Relaxed structures from a DFT study of these cases:
- N on Si's site with added H near the interface of pseudomorphic Si0.75Ge0.25 on Si(001)
- N on Si's site near the interface of pseudomorphic Si0.75Ge0.25 on Si(001)

They can include metastable forms and reference structures, such as a clean host or a free molecule. Learned potentials proposed many of the starting structures, and made any amorphous part.

A periodic cell (Ge30HNSi209, charge +1, net moment 1 μB), relaxed in r2SCAN:
241
Lattice="12.174 0 0 0 12.174 0 0 0 32.9198" pbc="T T T"
Si 7.922 0.581 0.682
Si 11.57 1.829 0.696
Si 3.046 3.011 0.711
Si 6.686 4.261 0.681
Ge 10.345 5.457 0.714
Si 1.834 6.665 0.711
Si 5.478 7.908 0.703
Ge 9.124 9.117 0.712
Ge 0.636 10.29 0.694
Si 4.286 11.543 0.705
Si 6.11 6.087 2.049
Ge 0.019 0.006 2.093
Si 3.671 1.194 2.076
Ge 7.318 2.425 2.081
Si 10.973 3.615 2.104
Si 2.414 4.832 2.062
Si 9.753 7.292 2.119
Si 1.235 8.463 2.111
Si 4.865 9.721 2.086
Si 8.479 10.963 2.086
Ge 4.254 5.485 3.439
Si 7.912 6.695 3.436
Si 1.872 0.597 3.467
Si 5.475 1.787 3.462
Si 9.167 3.017 3.478
Si 0.607 4.262 3.46
Si 11.582 7.883 3.477
Si 3.045 9.125 3.467
Si 6.676 10.342 3.462
Ge 10.309 11.555 3.499
Si 3.616 7.309 4.842
Si 7.298 8.506 4.791
Si 10.975 9.699 4.832
Si 2.47 10.963 4.828
Si 6.092 12.168 4.842
Si 9.724 1.233 4.895
Ge 1.215 2.423 4.869
Ge 4.873 3.617 4.877
Ge 8.535 4.867 4.854
Si 0.007 6.067 4.857
Si 7.89 0.636 6.227
Si 1.824 6.679 6.226
Ge 5.481 7.881 6.208
Ge 9.135 9.075 6.206
Ge 0.621 10.363 6.226
Si 4.263 11.611 6.205
Si 11.538 1.82 6.272
Si 3.032 3.045 6.285
Si 6.709 4.249 6.265
Si 10.383 5.461 6.253
Si 0 0.025 7.646
Si 3.656 1.223 7.624
Si 7.304 2.437 7.624
Si 10.958 3.648 7.64
Si 2.429 4.875 7.626
Si 6.082 6.052 7.628
Si 9.723 7.247 7.622
Si 1.21 8.497 7.587
Ge 4.883 9.783 7.604
Ge 8.539 10.973 7.618
Si 1.831 0.633 8.995
Si 5.475 1.857 8.985
Si 9.125 3.033 9.001
Si 0.611 4.27 9.004
Si 4.261 5.449 8.991
Si 7.904 6.653 8.98
Ge 11.554 7.919 9.005
Ge 3.005 9.148 9.003
Si 6.71 10.359 9.006
Si 10.374 11.578 9.028
Ge 6.116 0.032 10.382
Si 9.729 1.217 10.375
Si 1.247 2.459 10.364
Si 4.864 3.651 10.385
Si 8.484 4.849 10.359
Si 0.023 6.082 10.387
Ge 3.659 7.275 10.409
Ge 7.316 8.511 10.382
Si 10.951 9.766 10.416
Si 2.377 10.991 10.38
Ge 10.316 5.52 11.739
Si 7.946 0.639 11.795
Ge 11.582 1.81 11.754
Si 3.039 3.066 11.761
Si 6.683 4.267 11.758
Si 1.806 6.686 11.793
Si 5.496 7.885 11.795
Si 9.135 9.172 11.788
Si 0.604 10.355 11.775
Ge 4.219 11.59 11.768
Si 7.314 2.466 13.135
Si 9.693 7.347 13.148
Si 1.236 8.537 13.129
Si 3.604 1.255 13.151
Ge 10.944 3.675 13.185
Si 2.442 4.879 13.15
Si 6.092 6.076 13.161
Ge 4.878 9.723 13.185
Si 8.528 10.986 13.165
Si 0.006 12.15 13.171
Si 1.823 0.594 14.526
Ge 5.463 1.851 14.53
Si 0.639 4.28 14.523
Si 4.257 5.499 14.526
Si 7.899 6.717 14.537
Ge 11.549 7.964 14.514
Si 10.351 11.582 14.533
Si 9.077 3.098 14.551
Si 3.016 9.123 14.553
Si 6.726 10.371 14.557
Ge 9.716 1.256 15.925
Ge 1.225 2.446 15.921
Si 4.864 3.709 15.922
Si 8.493 4.911 15.933
Ge 0.011 6.092 15.933
Si 3.651 7.314 15.91
Si 7.307 8.536 15.915
Si 10.94 9.789 15.929
Si 2.429 10.96 15.905
Si 6.072 12.17 15.92
Si 7.862 0.628 17.295
Si 11.558 1.881 17.33
Si 3.068 3.094 17.299
Si 6.666 4.308 17.308
Si 10.32 5.489 17.303
Si 1.854 6.726 17.31
Si 5.472 7.936 17.275
Si 9.126 9.148 17.285
Si 0.602 10.381 17.277
Si 4.245 11.572 17.28
Si 12.166 0.032 18.641
Si 3.667 1.252 18.625
Si 7.284 2.464 18.65
Si 1.214 8.555 18.648
Si 8.486 10.976 18.632
Si 10.959 3.709 18.703
Si 2.437 4.905 18.677
Si 6.046 6.132 18.686
Si 9.735 7.322 18.656
Si 4.858 9.748 18.653
Si 1.823 0.681 19.969
Si 5.469 1.847 20.02
Si 9.113 3.065 20.013
Si 7.903 6.717 20.012
Si 11.569 7.939 20.015
Si 3.027 9.154 20.024
Si 6.684 10.358 20.016
Si 10.314 11.613 19.968
Si 0.627 4.348 20.071
Si 4.211 5.529 20.082
Si 10.902 9.778 21.314
Si 2.45 11.029 21.317
Si 6.073 0.007 21.377
Si 9.717 1.235 21.366
Si 1.212 2.475 21.372
Si 4.864 3.676 21.386
Si 8.51 4.887 21.369
Si 7.308 8.533 21.378
Si 0.022 6.189 21.478
Si 3.587 7.372 21.481
Si 0.511 10.628 22.519
Si 7.902 0.606 22.731
Si 11.543 1.876 22.709
Si 3.039 3.062 22.733
Si 6.702 4.262 22.739
Si 10.341 5.488 22.727
Si 5.493 7.911 22.739
Si 9.14 9.143 22.734
Si 4.239 11.572 22.735
Si 1.8 6.791 22.992
H 1.076 8.951 23.778
Si 12.126 0.061 24.086
Si 3.638 1.223 24.096
Si 7.305 2.428 24.093
Si 10.957 3.674 24.097
Si 6.144 6.096 24.1
Si 9.87 7.338 24.076
Si 4.747 9.685 24.075
Si 8.469 10.939 24.09
Si 2.463 4.858 24.154
N 1.35 8.132 24.383
Si 1.812 0.571 25.437
Si 5.481 1.798 25.449
Si 9.14 3.021 25.45
Si 8.007 6.704 25.447
Si 11.83 7.845 25.387
Si 2.874 8.917 25.385
Si 6.618 10.302 25.442
Si 10.325 11.535 25.436
Si 0.629 4.203 25.472
Si 4.327 5.436 25.473
Si 11.057 9.691 26.727
Si 2.375 10.848 26.728
Si 9.742 1.188 26.812
Si 1.226 2.378 26.83
Si 4.894 3.606 26.827
Si 8.542 4.85 26.807
Si 0.058 6.031 26.828
Si 3.653 7.23 26.821
Si 7.319 8.501 26.793
Si 6.075 12.138 26.801
Si 9.187 9.09 28.104
Si 4.231 11.486 28.108
Si 7.909 0.575 28.159
Si 11.565 1.796 28.18
Si 3.056 3.006 28.174
Si 6.716 4.233 28.174
Si 10.362 5.461 28.163
Si 1.853 6.644 28.211
Si 5.492 7.89 28.152
Si 0.613 10.324 28.18
Si 3.645 1.153 29.501
Si 7.312 2.399 29.529
Si 10.97 3.633 29.534
Si 6.082 6.057 29.52
Si 9.748 7.284 29.513
Si 1.232 8.494 29.535
Si 4.877 9.705 29.509
Si 8.561 10.919 29.491
Si 0.009 12.15 29.538
Si 2.453 4.819 29.557
Si 1.836 0.58 30.895
Si 5.475 1.78 30.874
Si 9.134 3.018 30.888
Si 0.62 4.233 30.905
Si 4.272 5.449 30.907
Si 7.91 6.68 30.87
Si 11.57 7.885 30.88
Si 3.065 9.098 30.89
Si 6.717 10.318 30.854
Si 10.357 11.545 30.886
Si 8.501 4.848 32.229
Si 0.023 6.074 32.249
Si 7.283 8.495 32.233
Si 10.96 9.713 32.225
Si 2.482 10.934 32.242
Si 6.107 12.139 32.238
Si 9.752 1.197 32.256
Si 1.228 2.407 32.261
Si 4.865 3.611 32.254
Si 3.658 7.278 32.269

A periodic cell (Ge30HNSi209, charge +1, net moment 1 μB), relaxed in r2SCAN:
241
Lattice="12.174 0 0 0 12.174 0 0 0 32.9198" pbc="T T T"
Si 7.909 0.626 0.679
Si 11.555 1.876 0.693
Si 3.031 3.057 0.713
Si 6.673 4.305 0.684
Ge 10.326 5.498 0.704
Si 1.822 6.705 0.711
Si 5.466 7.945 0.704
Ge 9.113 9.153 0.711
Ge 0.623 10.329 0.694
Si 4.267 11.584 0.714
Ge 0.006 0.045 2.088
Si 3.654 1.234 2.079
Ge 7.302 2.463 2.081
Si 10.956 3.655 2.101
Si 2.401 4.871 2.066
Si 6.1 6.125 2.053
Si 9.743 7.327 2.118
Si 1.225 8.499 2.11
Si 4.855 9.756 2.087
Si 8.469 11.001 2.08
Ge 4.246 5.511 3.441
Si 7.906 6.721 3.438
Si 1.86 0.624 3.467
Si 5.465 1.812 3.462
Si 9.156 3.042 3.476
Si 0.595 4.289 3.459
Si 11.575 7.907 3.476
Si 3.038 9.149 3.467
Si 6.67 10.368 3.459
Ge 10.302 11.58 3.496
Si 6.086 0.015 4.84
Si 3.61 7.331 4.844
Si 7.293 8.529 4.791
Si 10.969 9.72 4.83
Si 2.463 10.985 4.826
Si 9.717 1.254 4.894
Ge 1.205 2.447 4.868
Ge 4.866 3.638 4.878
Ge 8.528 4.888 4.855
Si 0 6.088 4.859
Si 7.886 0.645 6.226
Si 1.822 6.688 6.227
Ge 5.48 7.891 6.207
Ge 9.134 9.085 6.205
Ge 0.619 10.371 6.224
Si 4.261 11.62 6.203
Si 11.533 1.83 6.271
Si 3.028 3.055 6.285
Si 6.705 4.258 6.265
Si 10.38 5.469 6.254
Si -0.001 0.03 7.644
Si 3.656 1.229 7.621
Si 7.303 2.442 7.624
Si 10.958 3.653 7.642
Si 2.428 4.881 7.628
Si 6.08 6.057 7.628
Si 9.721 7.252 7.622
Si 1.208 8.502 7.586
Ge 4.881 9.789 7.603
Ge 8.537 10.978 7.617
Si 1.836 0.626 8.992
Si 5.477 1.852 8.984
Si 9.127 3.028 9.001
Si 0.616 4.263 9.006
Si 4.263 5.443 8.993
Si 7.905 6.646 8.98
Ge 11.556 7.911 9.005
Ge 3.008 9.14 9.003
Si 6.711 10.351 9.005
Si 10.377 11.572 9.025
Ge 6.119 0.022 10.38
Si 9.734 1.207 10.371
Si 1.258 2.447 10.364
Si 4.869 3.641 10.388
Si 8.488 4.839 10.361
Si 0.027 6.071 10.39
Ge 3.66 7.264 10.413
Ge 7.313 8.497 10.382
Si 10.954 9.756 10.412
Si 2.381 10.981 10.377
Ge 11.596 1.786 11.746
Ge 10.323 5.497 11.741
Si 7.955 0.618 11.791
Si 3.052 3.042 11.768
Si 6.691 4.246 11.761
Si 1.813 6.661 11.798
Si 5.5 7.862 11.803
Si 9.139 9.149 11.78
Si 0.611 10.33 11.77
Ge 4.227 11.567 11.765
Si 7.329 2.441 13.134
Si 9.699 7.326 13.145
Si 1.243 8.512 13.128
Si 3.623 1.224 13.157
Ge 10.964 3.644 13.178
Si 2.451 4.85 13.158
Si 6.095 6.048 13.17
Ge 4.884 9.702 13.189
Si 8.531 10.958 13.156
Si 0.015 12.121 13.163
Si 1.835 0.552 14.519
Ge 5.492 1.805 14.538
Si 9.106 3.053 14.541
Si 0.651 4.238 14.53
Si 4.266 5.451 14.542
Si 7.909 6.689 14.535
Ge 11.558 7.929 14.512
Si 10.36 11.534 14.516
Si 3.025 9.088 14.555
Si 6.737 10.344 14.559
Ge 9.725 1.193 15.91
Ge 1.233 2.39 15.921
Si 4.875 3.645 15.936
Si 8.526 4.872 15.905
Ge 0.021 6.055 15.931
Si 3.663 7.276 15.911
Si 7.318 8.511 15.915
Si 10.952 9.752 15.927
Si 2.438 10.923 15.907
Si 6.104 12.131 15.947
Si 7.912 0.563 17.332
Si 11.563 1.787 17.313
Si 3.075 3 17.315
Si 6.715 4.242 17.27
Si 10.333 5.45 17.302
Si 1.867 6.678 17.307
Si 5.486 7.9 17.272
Si 9.14 9.113 17.288
Si 0.614 10.332 17.28
Si 4.258 11.532 17.281
Si 7.31 2.418 18.649
Si 10.942 3.614 18.643
Si 2.452 4.836 18.648
Si 6.116 6.069 18.622
Si 1.23 8.508 18.648
Si 3.65 1.158 18.686
Si 9.748 7.294 18.658
Si 4.871 9.72 18.651
Si 8.556 10.913 18.695
Si 0.007 12.136 18.67
Si 5.488 1.802 20.011
Si 9.132 3.02 20.022
Si 0.615 4.197 19.974
Si 4.3 5.43 19.973
Si 7.917 6.686 20.013
Si 11.585 7.895 20.018
Si 3.044 9.109 20.021
Si 6.698 10.327 20.015
Si 1.811 0.528 20.066
Si 10.402 11.514 20.077
Si 12.163 6.024 21.317
Si 3.706 7.266 21.315
Si 9.742 1.191 21.384
Si 1.222 2.398 21.372
Si 4.889 3.632 21.368
Si 8.533 4.864 21.375
Si 7.294 8.509 21.378
Si 6.096 12.158 21.37
Si 11.021 9.673 21.479
Si 2.415 10.862 21.478
Si 1.924 6.423 22.523
Si 7.907 0.603 22.738
Si 11.567 1.811 22.731
Si 3.063 2.997 22.71
Si 6.707 4.26 22.731
Si 10.37 5.476 22.731
Si 5.466 7.901 22.736
Si 9.114 9.132 22.736
Si 4.268 11.559 22.731
Si 0.633 10.258 22.99
H 1.354 8.097 23.777
Si 3.649 1.199 24.098
Si 7.305 2.438 24.093
Si 10.969 3.65 24.095
Si 2.479 4.812 24.086
Si 6.138 6.103 24.089
Si 9.86 7.359 24.074
Si 4.737 9.706 24.076
Si 8.464 10.946 24.102
Si 12.142 0.016 24.154
N 1.082 8.917 24.382
Si 5.468 1.846 25.449
Si 9.127 3.07 25.449
Si 0.62 4.305 25.437
Si 4.282 5.51 25.433
Si 7.99 6.74 25.441
Si 11.731 8.131 25.387
Si 2.775 9.202 25.385
Si 6.6 10.337 25.448
Si 1.802 0.673 25.472
Si 10.28 11.609 25.476
Si 0.057 6.2 26.731
Si 3.55 7.354 26.722
Si 6.062 0.016 26.806
Si 9.713 1.264 26.833
Si 1.208 2.499 26.829
Si 4.866 3.683 26.806
Si 8.528 4.903 26.801
Si 7.291 8.54 26.793
Si 10.954 9.816 26.826
Si 2.374 11.017 26.825
Si 10.371 5.556 28.107
Si 5.42 7.952 28.096
Si 7.885 0.634 28.172
Si 11.555 1.87 28.178
Si 3.046 3.08 28.177
Si 6.691 4.292 28.16
Si 1.824 6.725 28.18
Si 9.115 9.153 28.158
Si 0.584 10.405 28.211
Si 4.241 11.581 28.164
Si 3.637 1.242 29.528
Si 7.285 2.465 29.528
Si 10.962 3.722 29.505
Si 2.432 4.899 29.537
Si 6.038 6.125 29.487
Si 9.728 7.332 29.512
Si 1.209 8.557 29.535
Si 4.857 9.753 29.509
Si 8.517 10.987 29.525
Si 12.161 0.057 29.557
Si 7.876 6.729 30.849
Si 1.823 0.642 30.907
Si 5.463 1.849 30.896
Si 9.123 3.087 30.865
Si 0.607 4.296 30.892
Si 4.25 5.508 30.897
Si 11.551 7.936 30.879
Si 3.046 9.149 30.89
Si 6.683 10.366 30.874
Si 10.335 11.605 30.895
Si 6.08 0.017 32.249
Si 9.733 1.262 32.249
Si 8.474 4.9 32.218
Si 0.008 6.125 32.247
Si 7.269 8.537 32.232
Si 10.945 9.763 32.224
Si 2.467 10.984 32.244
Si 1.211 2.469 32.26
Si 4.847 3.676 32.26
Si 3.642 7.328 32.269

A periodic cell (Ge30HNSi209, charge +1, net moment 1 μB), relaxed in r2SCAN:
241
Lattice="12.174 0 0 0 12.174 0 0 0 32.9198" pbc="T T T"
Si 7.889 0.609 0.663
Si 11.539 1.864 0.675
Si 3.003 3.038 0.694
Si 6.638 4.279 0.665
Ge 10.309 5.483 0.694
Si 1.799 6.689 0.698
Si 5.434 7.925 0.694
Ge 9.091 9.139 0.697
Ge 0.597 10.315 0.682
Si 4.228 11.569 0.714
Si 6.077 6.107 2.041
Ge 12.163 0.038 2.078
Si 3.628 1.227 2.075
Ge 7.283 2.449 2.07
Si 10.943 3.645 2.092
Si 2.381 4.858 2.053
Si 9.726 7.318 2.108
Si 1.206 8.488 2.101
Si 4.83 9.742 2.08
Si 8.449 10.99 2.071
Ge 4.23 5.497 3.432
Si 7.891 6.71 3.425
Si 6.653 10.358 3.449
Si 1.841 0.615 3.464
Si 5.45 1.799 3.452
Si 9.142 3.034 3.463
Si 0.582 4.28 3.452
Si 11.561 7.898 3.468
Si 3.02 9.137 3.462
Ge 10.287 11.573 3.484
Si 6.074 0.008 4.836
Ge 8.521 4.885 4.849
Si 3.6 7.323 4.84
Si 7.282 8.523 4.784
Si 10.959 9.718 4.824
Si 2.452 10.98 4.823
Si 9.707 1.252 4.887
Ge 1.195 2.444 4.868
Ge 4.858 3.632 4.874
Si 12.167 6.085 4.855
Si 7.88 0.642 6.219
Si 10.376 5.466 6.25
Si 1.817 6.683 6.226
Ge 5.475 7.885 6.202
Ge 9.128 9.082 6.199
Ge 0.611 10.368 6.221
Si 4.253 11.615 6.2
Si 11.526 1.827 6.268
Si 3.024 3.049 6.281
Si 6.702 4.254 6.261
Si 12.172 0.032 7.644
Si 3.656 1.228 7.624
Si 7.304 2.444 7.625
Si 10.958 3.655 7.643
Si 2.431 4.881 7.629
Si 6.082 6.059 7.629
Si 9.722 7.255 7.621
Si 1.209 8.504 7.588
Ge 4.881 9.789 7.604
Ge 8.537 10.982 7.615
Si 1.838 0.626 8.994
Si 5.482 1.853 8.986
Si 9.131 3.031 9.001
Si 0.622 4.261 9.007
Si 4.269 5.443 8.995
Si 7.912 6.651 8.981
Ge 11.562 7.912 9.006
Ge 3.013 9.141 9.007
Si 6.717 10.355 9.004
Si 10.381 11.574 9.026
Ge 6.127 0.029 10.387
Si 9.742 1.216 10.376
Si 1.267 2.451 10.372
Si 4.881 3.647 10.394
Si 8.499 4.848 10.365
Si 0.039 6.076 10.392
Ge 3.672 7.27 10.42
Ge 7.33 8.511 10.386
Si 10.966 9.763 10.417
Si 2.391 10.988 10.386
Ge 10.341 5.503 11.745
Si 7.969 0.627 11.798
Ge 11.606 1.793 11.754
Si 3.067 3.046 11.774
Si 6.707 4.256 11.765
Si 1.826 6.666 11.804
Si 5.52 7.875 11.803
Si 9.16 9.161 11.79
Si 0.624 10.339 11.779
Ge 4.24 11.574 11.777
Si 7.347 2.456 13.143
Si 1.262 8.522 13.137
Si 3.642 1.238 13.173
Ge 10.978 3.657 13.191
Si 2.468 4.858 13.166
Si 6.123 6.069 13.17
Si 9.727 7.337 13.151
Ge 4.906 9.712 13.201
Si 8.56 10.977 13.169
Si 0.032 12.136 13.176
Si 1.852 0.571 14.534
Si 0.671 4.246 14.543
Si 4.293 5.479 14.533
Si 7.945 6.698 14.539
Ge 11.584 7.941 14.526
Si 10.386 11.561 14.545
Ge 5.518 1.822 14.552
Si 9.124 3.066 14.559
Si 3.046 9.099 14.566
Si 6.769 10.354 14.563
Ge 1.252 2.408 15.949
Si 4.908 3.689 15.928
Si 8.552 4.889 15.927
Ge 0.049 6.068 15.945
Si 3.683 7.288 15.925
Si 7.362 8.522 15.916
Si 10.981 9.77 15.942
Si 2.461 10.941 15.913
Ge 9.764 1.231 15.951
Si 6.153 12.146 15.953
Si 3.109 3.075 17.301
Si 6.739 4.265 17.289
Si 10.368 5.46 17.321
Si 1.887 6.697 17.333
Si 5.531 7.908 17.258
Si 9.178 9.122 17.306
Si 0.642 10.357 17.297
Si 4.296 11.561 17.26
Si 7.959 0.567 17.364
Si 11.597 1.832 17.381
Si 3.726 1.238 18.613
Si 6.124 6.09 18.645
Si 4.927 9.74 18.606
Si 7.355 2.438 18.662
Si 11.007 3.683 18.73
Si 2.462 4.866 18.697
Si 9.787 7.3 18.669
Si 1.247 8.532 18.669
Si 8.629 10.917 18.737
Si 0.041 12.152 18.705
Si 1.905 0.661 19.966
Si 5.524 1.839 20.01
Si 9.178 3.019 20.047
Si 4.301 5.484 20.018
Si 7.952 6.68 20.008
Si 3.115 9.137 19.966
Si 6.728 10.346 20.002
Si 0.658 4.309 20.128
Si 11.607 7.895 20.055
Si 10.481 11.468 20.171
Si 7.304 8.508 21.338
Si 2.601 11.02 21.256
Si 6.139 0.013 21.358
Si 9.788 1.175 21.402
Si 1.242 2.409 21.402
Si 4.892 3.658 21.373
Si 8.555 4.858 21.385
Si 3.695 7.33 21.351
Si 0.081 6.181 21.518
Si 11.068 9.581 21.605
H 1.397 10.682 22.072
Si 7.945 0.594 22.741
Si 3.044 3.113 22.735
Si 6.713 4.26 22.737
Si 5.507 7.919 22.708
Si 9.075 9.075 22.739
Si 4.317 11.618 22.718
Si 11.634 1.645 22.773
Si 10.376 5.446 22.767
Si 1.938 6.989 22.865
Si 0.281 9.463 23.666
N 1.826 8.548 23.784
Si 4.888 9.757 24.043
Si 3.626 1.252 24.083
Si 7.296 2.421 24.09
Si 10.98 3.556 24.085
Si 2.406 4.973 24.085
Si 6.035 6.075 24.082
Si 9.593 7.24 24.108
Si 8.506 10.929 24.101
Si 0.019 11.903 24.183
Si 2.942 9.031 25.126
Si 1.803 0.595 25.443
Si 5.459 1.819 25.446
Si 9.116 3.048 25.446
Si 0.587 4.306 25.425
Si 11.342 8.107 25.365
Si 4.235 5.454 25.455
Si 7.812 6.667 25.48
Si 6.672 10.346 25.453
Si 10.279 11.585 25.513
Si 12.132 6.22 26.676
Si 3.567 7.329 26.698
Si 2.359 10.843 26.666
Si 9.678 1.247 26.833
Si 1.183 2.456 26.78
Si 4.847 3.636 26.807
Si 8.482 4.862 26.81
Si 7.243 8.521 26.815
Si 6.038 12.161 26.804
Si 10.8 9.774 26.894
Si 10.332 5.541 28.099
Si 1.774 6.724 28.098
Si 5.384 7.928 28.111
Si 0.555 10.34 28.123
Si 4.178 11.496 28.092
Si 7.85 0.614 28.18
Si 11.536 1.85 28.155
Si 3.009 3.037 28.15
Si 6.661 4.252 28.174
Si 9.018 9.136 28.235
Si 12.147 0.005 29.495
Si 3.595 1.179 29.476
Si 7.25 2.435 29.54
Si 10.929 3.701 29.486
Si 2.386 4.891 29.475
Si 6.014 6.1 29.486
Si 9.684 7.3 29.529
Si 1.176 8.53 29.498
Si 4.818 9.732 29.507
Si 8.45 10.981 29.562
Si 1.789 0.608 30.872
Si 5.414 1.807 30.872
Si 9.101 3.064 30.86
Si 0.583 4.283 30.862
Si 4.204 5.487 30.864
Si 7.843 6.697 30.863
Si 11.528 7.916 30.862
Si 3.004 9.127 30.872
Si 6.625 10.357 30.894
Si 10.321 11.582 30.867
Si 9.72 1.239 32.233
Si 1.187 2.45 32.226
Si 4.806 3.652 32.228
Si 8.45 4.873 32.22
Si 12.16 6.107 32.23
Si 3.611 7.308 32.248
Si 7.235 8.52 32.231
Si 10.921 9.746 32.208
Si 2.434 10.965 32.229
Si 6.036 0.006 32.26
